V_O filled by one H in amorphous In-Al-O, In:Al = 2:1, Fermi level at E_c, μ referenced to ½E[O2] and ½E[H2] by HISS (remark: a learned potential made the glass; not checked against measurements) => site-to-site standard deviation of the formation energy in charge state +1 0.24 eV
V_O filled by one H in amorphous In-Hf-O, In:Hf = 5:1, Fermi level at E_c, μ referenced to ½E[O2] and ½E[H2] by HSE06 (relaxed in HSE06) (remark: a learned potential made the glass; not checked against measurements) => site-to-site standard deviation of the formation energy in charge state +1 0.37 eV
substitutional chlorine impurity (Cl_O) in an amorphous oxide of Ga and Zn in the atomic ratio 2:1, Fermi level at E_c, μ referenced to ½E[Cl2] and ½E[O2] by DFT-r2SCAN (remark: a learned potential made the glass; not checked against measurements) => site-to-site standard deviation of the formation energy in charge state +1 0.56 eV
H_i defect in amorphous In-Ga-Mg oxide, cation ratio In:Ga:Mg = 1:1:1, E_F at the CBM, referenced to ½H2 by DFT-HSE06 (remark: a learned potential made the glass; not checked against measurements; some of its traps are shallow in r2SCAN, and may ionise in a larger cell) => site-to-site standard deviation of the formation energy in charge state -1 0.40 eV
V_O filled by one H in amorphous In-W-O, In:W = 5:1, Fermi level at E_c, μ referenced to ½E[O2] and ½E[H2] by HSE06 (relaxed in HSE06) (remark: a learned potential made the glass; not checked against measurements; single trapped electrons weren't searched, and may be lower in hybrids) => site-to-site standard deviation of the formation energy in charge state +1 0.37 eV
O interstitial defect in amorphous InGaZnO4, cooling rate = 3 K/ps, E_F at the CBM, referenced to ½O2 by DFT-HSE06 (remark: a learned potential made the glass; not checked against measurements, and a related check on crystals missed) => site-to-site standard deviation of the formation energy in charge state 0 0.19 eV, site-to-site standard deviation of the formation energy in charge state -2 0.34 eV
Cl_i in a-Ga-Zn-O (Ga:Zn = 1:5), E_F at the CBM, referenced to ½Cl2 by HSE06 (relaxed in HSE06) (remark: a learned potential made the glass; not checked against measurements) => site-to-site standard deviation of the formation energy in charge state -1 0.38 eV